Simulation summary

[rev-vdW-DF2] a 3-atom Mn cluster on bare InP(110), lowest form found, unreacted with the surface (remark: the same calculation in r2SCAN+rVV10 missed its lab check; an atom lies within the surface; the intact adatom is only metastable; rests on an intact structure that is metastable against reacting with the surface; the flat form isn't level): Eb = [n E_adatom/slab − E_cluster/slab − (n − 1) E_slab]/n = 0.56 eV
[rev-vdW-DF2] 6-atom Pd cluster on α-cristobalite SiO₂(101) with 4.9 F per 100 Å², most favorable adsorption geometry found, cluster unreacted with the surface (remark: the same calculation in r2SCAN+rVV10 missed its lab check; an atom lies within the surface): Eb = [n E_adatom/slab − E_cluster/slab − (n − 1) E_slab]/n = 1.48 eV, energy to remove one atom from the cluster as an isolated adatom = 2.13 eV
[RPBE] Re2 cluster adsorbed on the bare WC(0001) surface with W termination, most favorable adsorption geometry found, cluster unreacted with the surface (remark: the same calculation in r2SCAN+rVV10 missed its lab check): Eb = [n E_adatom/slab − E_cluster/slab − (n − 1) E_slab]/n = -0.07 eV, energy to remove one atom from the cluster as an isolated adatom = -0.14 eV, energy per atom above the bulk-metal reference = 1.50 eV, energy released per atom on forming the adsorbed cluster from free gas-phase atoms (positive if exothermic) = 5.54 eV
[HSE06+D3(BJ)//r²SCAN+rVV10] 2-atom iridium nucleus on the clean monoclinic ZrO₂(1̄11) surface, most favorable adsorption geometry found, cluster unreacted with the surface (remark: the same calculation in r2SCAN+rVV10 missed its lab check; rests on an intact structure that is metastable against reacting with the surface): Eb = [n E_adatom/slab − E_cluster/slab − (n − 1) E_slab]/n = 1.03 eV, energy to remove one atom from the cluster as an isolated adatom = 2.07 eV, energy released per atom on forming the adsorbed cluster from free gas-phase atoms (positive if exothermic) = 3.86 eV
[HSE06+D3(BJ)//r²SCAN+rVV10] a 4-atom Co cluster on bare rutile TiO2(110), lowest form found, unreacted with the surface (remark: the same calculation in r2SCAN+rVV10 missed its lab check; an atom lies within the surface; includes the cost of raising sunken adatoms to the surface; another search's cluster is lower in this method; the program warned about an electronic state; depends on the slab's thickness): Eb = [n E_adatom/slab − E_cluster/slab − (n − 1) E_slab]/n = 0.20 eV
[RPBE] supported In_2 cluster on bare β-phase Mo₂N(001), most favorable adsorption geometry found, cluster unreacted with the surface (remark: the same calculation in r2SCAN+rVV10 missed its lab check): Eb = [n E_adatom/slab − E_cluster/slab − (n − 1) E_slab]/n = 0.00 eV, energy to remove one atom from the cluster as an isolated adatom = -0.01 eV, energy released per atom on forming the adsorbed cluster from free gas-phase atoms (positive if exothermic) = 2.18 eV
[PBEsol] 4-atom Sn nanocluster on β-Si₃N₄(101̄0) whose surface holds 4.5 NH₂ and 4.5 NH per nm², most favorable adsorption geometry found, cluster unreacted with the surface (remark: the same calculation in r2SCAN+rVV10 missed its lab check; may include a change of the surface itself): Eb = [n E_adatom/slab − E_cluster/slab − (n − 1) E_slab]/n = 1.43 eV, energy to remove one atom from the cluster as an isolated adatom = 2.58 eV, energy cost of dividing into two surface-bound clusters with 2 and 2 atoms = 2.24 eV
[HSE06+D3(BJ)//r²SCAN+rVV10] 4-atom Ir cluster adsorbed on Si(111) whose top Si atoms each carry one CH₃, most favorable adsorption geometry found, cluster unreacted with the surface (remark: the same calculation in r2SCAN+rVV10 missed its lab check; may include a change of the surface itself; an atom lies within the surface; includes the cost of raising sunken adatoms to the surface; rests on an intact structure that is metastable against reacting with the surface): Eb = [n E_adatom/slab − E_cluster/slab − (n − 1) E_slab]/n = -2.20 eV
[rev-vdW-DF2] Bi_3 cluster on 1L-WS₂, most favorable adsorption geometry found, cluster unreacted with the surface (remark: the same calculation in r2SCAN+rVV10 missed its lab check): Eb = [n E_adatom/slab − E_cluster/slab − (n − 1) E_slab]/n = 1.64 eV, energy to remove one atom from the cluster as an isolated adatom = 2.24 eV, energy released per atom on forming the adsorbed cluster from free gas-phase atoms (positive if exothermic) = 1.97 eV
[HSE06+D3(BJ)//r²SCAN+rVV10] 6-atom rhodium nucleus on the clean monoclinic WO₃(001) surface, most favorable adsorption geometry found, cluster unreacted with the surface (remark: the same calculation in r2SCAN+rVV10 missed its lab check; the program warned about an electronic state): Eb = [n E_adatom/slab − E_cluster/slab − (n − 1) E_slab]/n = 0.44 eV, energy released per atom on forming the adsorbed cluster from free gas-phase atoms (positive if exothermic) = 3.20 eV, energy cost of dividing into two surface-bound clusters with 4 and 2 atoms = 2.65 eV
[r²SCAN+rVV10] a 4-atom Ta cluster on bare GaN(10-10), lowest form found, unreacted with the surface (remark: this method missed its lab check; the intact adatom is only metastable; rests on an intact structure that is metastable against reacting with the surface; the flat form isn't level): Eb = [n E_adatom/slab − E_cluster/slab − (n − 1) E_slab]/n = 0.37 eV, energy to remove one atom from the cluster as an isolated adatom = 1.24 eV
[PBEsol] a 2-atom Pt cluster on W(110), with half a layer of O in threefold hollows (2×1), lowest form found, unreacted with the surface (remark: the same calculation in r2SCAN+rVV10 missed its lab check; rests on an intact structure that is metastable against reacting with the surface): Eb = [n E_adatom/slab − E_cluster/slab − (n − 1) E_slab]/n = 0.08 eV, energy to remove one atom from the cluster as an isolated adatom = 0.16 eV, energy per atom above the bulk-metal reference = 0.31 eV
[rev-vdW-DF2] Zn_4 cluster on 1L-MoTe₂, most favorable adsorption geometry found, cluster unreacted with the surface (remark: the same calculation in r2SCAN+rVV10 missed its lab check): Eb = [n E_adatom/slab − E_cluster/slab − (n − 1) E_slab]/n = 0.15 eV, energy to remove one atom from the cluster as an isolated adatom = 0.17 eV, energy per atom above the bulk-metal reference = 0.80 eV, energy released per atom on forming the adsorbed cluster from free gas-phase atoms (positive if exothermic) = 0.30 eV, energy cost of dividing into two surface-bound clusters with 2 and 2 atoms = 0.38 eV
[r²SCAN+rVV10] Bi_3/1T-PtSe₂ (monolayer), most favorable adsorption geometry found, cluster unreacted with the surface (remark: this method missed its lab check): Eb = [n E_adatom/slab − E_cluster/slab − (n − 1) E_slab]/n = 1.18 eV, energy to remove one atom from the cluster as an isolated adatom = 1.90 eV, energy released per atom on forming the adsorbed cluster from free gas-phase atoms (positive if exothermic) = 1.81 eV
[r²SCAN+rVV10] adsorbed Nb 2-mer on O-modified Mo(110) (2×1 adlayer, θ = 1/2, threefold-coordinated sites), minimum-energy geometry found, adsorbate–surface reaction allowed (remark: this method missed its lab check; it reacts with the surface, and a lower structure may well be missing): Eb = [n E_adatom/slab − E_cluster/slab − (n − 1) E_slab]/n = 1.14 eV, energy per atom above the bulk-metal reference = 0.13 eV, energy released per atom on forming the adsorbed cluster from free gas-phase atoms (positive if exothermic) = 6.63 eV
[HSE06+D3(BJ)//r²SCAN+rVV10] a 6-atom Nb cluster on bare Ge(100), with buckled dimers (p(2×2)), lowest form found, unreacted with the surface (remark: the same calculation in r2SCAN+rVV10 missed its lab check; may include a change of the surface itself; an atom lies within the surface; a larger cell may hold a lower, longer shape; rests on an intact structure that is metastable against reacting with the surface): Eb = [n E_adatom/slab − E_cluster/slab − (n − 1) E_slab]/n = 0.36 eV, energy released per atom on forming the adsorbed cluster from free gas-phase atoms (positive if exothermic) = 5.89 eV, energy cost of dividing into two surface-bound clusters with 4 and 2 atoms = 0.09 eV
[PBEsol] Pd_6 cluster adsorbed on Ir(111), most favorable adsorption geometry found, cluster unreacted with the surface (remark: the same calculation in r2SCAN+rVV10 missed its lab check; a larger cell may hold a lower, longer shape): Eb = [n E_adatom/slab − E_cluster/slab − (n − 1) E_slab]/n = 0.35 eV, energy to remove one atom from the cluster as an isolated adatom = 0.55 eV, energy per atom above the bulk-metal reference = 0.13 eV, energy released per atom on forming the adsorbed cluster from free gas-phase atoms (positive if exothermic) = 4.32 eV, energy cost of dividing into two surface-bound clusters with 4 and 2 atoms = 0.86 eV, energy cost of dividing into two surface-bound clusters with 3 and 3 atoms = 0.84 eV
[RPBE] cobalt cluster (n = 6) on a bare RuAl(110) substrate, most favorable adsorption geometry found, cluster unreacted with the surface (remark: the same calculation in r2SCAN+rVV10 missed its lab check): Eb = [n E_adatom/slab − E_cluster/slab − (n − 1) E_slab]/n = 0.34 eV, energy to remove one atom from the cluster as an isolated adatom = 0.51 eV, energy per atom above the bulk-metal reference = 0.56 eV, energy released per atom on forming the adsorbed cluster from free gas-phase atoms (positive if exothermic) = 3.79 eV, energy cost of dividing into two surface-bound clusters with 3 and 3 atoms = 1.21 eV
[r²SCAN+rVV10] a 3-atom Ta cluster on TiN(111), with a full layer of NH in the places of the next N, lowest form found, including any reaction with the surface (remark: this method missed its lab check; it reacts with the surface, and a lower structure may well be missing; an idealized termination): Eb = [n E_adatom/slab − E_cluster/slab − (n − 1) E_slab]/n = -0.03 eV, energy per atom above the bulk-metal reference = -0.01 eV
[r²SCAN+rVV10] Cu_6 on hydroxylated monoclinic HfO₂(1̄11) (2.3 terminal, 2.3 bridging OH per nm²), most favorable adsorption geometry found, cluster unreacted with the surface (remark: this method missed its lab check): Eb = [n E_adatom/slab − E_cluster/slab − (n − 1) E_slab]/n = 1.17 eV
[PBEsol] In_4/1T-SnS₂ (monolayer), most favorable adsorption geometry found, cluster unreacted with the surface (remark: the same calculation in r2SCAN+rVV10 missed its lab check): Eb = [n E_adatom/slab − E_cluster/slab − (n − 1) E_slab]/n = -0.17 eV, energy to remove one atom from the cluster as an isolated adatom = -0.25 eV, energy released per atom on forming the adsorbed cluster from free gas-phase atoms (positive if exothermic) = 2.40 eV, energy cost of dividing into two surface-bound clusters with 2 and 2 atoms = -0.30 eV
[r²SCAN+rVV10] tin cluster (n = 4) on a bare TiC(100) substrate, most favorable adsorption geometry found, cluster unreacted with the surface (remark: this method missed its lab check): Eb = [n E_adatom/slab − E_cluster/slab − (n − 1) E_slab]/n = 1.01 eV, energy to remove one atom from the cluster as an isolated adatom = 1.46 eV, energy released per atom on forming the adsorbed cluster from free gas-phase atoms (positive if exothermic) = 3.87 eV, energy cost of dividing into two surface-bound clusters with 2 and 2 atoms = 1.34 eV
[rev-vdW-DF2] a 2-atom Ru cluster on 4H-SiC(0001), with one H on each top Si atom, lowest form found, including any reaction with the surface (remark: the same calculation in r2SCAN+rVV10 missed its lab check; it reacts with the surface, and a lower structure may well be missing): Eb = [n E_adatom/slab − E_cluster/slab − (n − 1) E_slab]/n = 0.53 eV
[PBEsol] Re_5 cluster adsorbed on Ta(110), most favorable adsorption geometry found, cluster unreacted with the surface (remark: the same calculation in r2SCAN+rVV10 missed its lab check): Eb = [n E_adatom/slab − E_cluster/slab − (n − 1) E_slab]/n = 0.30 eV, energy to remove one atom from the cluster as an isolated adatom = 0.53 eV, energy per atom above the bulk-metal reference = 0.87 eV, energy released per atom on forming the adsorbed cluster from free gas-phase atoms (positive if exothermic) = 7.92 eV, energy cost of dividing into two surface-bound clusters with 3 and 2 atoms = 1.10 eV
[r²SCAN+rVV10] Ir_4 cluster on hydroxylated α-Al₂O₃(0001) with 15.3 bridging OH groups per nm², most favorable adsorption geometry found, cluster unreacted with the surface (remark: this method missed its lab check; the intact adatom is only metastable): Eb = [n E_adatom/slab − E_cluster/slab − (n − 1) E_slab]/n = 2.65 eV, energy to remove one atom from the cluster as an isolated adatom = 3.96 eV
[PBEsol] a 3-atom Mn cluster on bare wurtzite ZnO(10-10), lowest form found, unreacted with the surface (remark: the same calculation in r2SCAN+rVV10 missed its lab check; the intact adatom is only metastable; rests on an intact structure that is metastable against reacting with the surface): Eb = [n E_adatom/slab − E_cluster/slab − (n − 1) E_slab]/n = 0.10 eV, energy to remove one atom from the cluster as an isolated adatom = -0.29 eV
[r²SCAN+rVV10] Mg_4 cluster adsorbed on Rh(111), most favorable adsorption geometry found, cluster unreacted with the surface (remark: this method missed its lab check; the slab's magnetism may be an artefact): Eb = [n E_adatom/slab − E_cluster/slab − (n − 1) E_slab]/n = -0.05 eV, energy to remove one atom from the cluster as an isolated adatom = -0.14 eV, energy per atom above the bulk-metal reference = -0.96 eV, energy released per atom on forming the adsorbed cluster from free gas-phase atoms (positive if exothermic) = 2.78 eV, energy cost of dividing into two surface-bound clusters with 2 and 2 atoms = -0.08 eV
[RPBE] bismuth cluster (n = 3) on a bare NiAl(110) substrate, most favorable adsorption geometry found, cluster unreacted with the surface (remark: the same calculation in r2SCAN+rVV10 missed its lab check): Eb = [n E_adatom/slab − E_cluster/slab − (n − 1) E_slab]/n = 0.10 eV, energy to remove one atom from the cluster as an isolated adatom = 0.10 eV, energy released per atom on forming the adsorbed cluster from free gas-phase atoms (positive if exothermic) = 2.81 eV
[r²SCAN+rVV10] Nb_6 cluster adsorbed on Cu(100), most favorable adsorption geometry found, cluster unreacted with the surface (remark: this method missed its lab check): Eb = [n E_adatom/slab − E_cluster/slab − (n − 1) E_slab]/n = 1.81 eV, energy to remove one atom from the cluster as an isolated adatom = 2.62 eV, energy per atom above the bulk-metal reference = 1.23 eV, energy released per atom on forming the adsorbed cluster from free gas-phase atoms (positive if exothermic) = 5.53 eV, energy cost of dividing into two surface-bound clusters with 4 and 2 atoms = 1.70 eV, energy cost of dividing into two surface-bound clusters with 3 and 3 atoms = 2.56 eV
[rev-vdW-DF2] Fe_6/1T-HfS₂ (monolayer), most favorable adsorption geometry found, cluster unreacted with the surface (remark: the same calculation in r2SCAN+rVV10 missed its lab check; rests on an intact structure that is metastable against reacting with the surface): Eb = [n E_adatom/slab − E_cluster/slab − (n − 1) E_slab]/n = -0.28 eV, energy to remove one atom from the cluster as an isolated adatom = -0.05 eV, energy per atom above the bulk-metal reference = 1.42 eV, energy released per atom on forming the adsorbed cluster from free gas-phase atoms (positive if exothermic) = 3.61 eV, energy cost of dividing into two surface-bound clusters with 4 and 2 atoms = 0.22 eV, energy cost of dividing into two surface-bound clusters with 3 and 3 atoms = 0.06 eV